Calculated properties

Crystal, Space group, Functional, net magnetic moment μ [μB/atom]
MnNi2, C2/m, r2SCAN, 1.0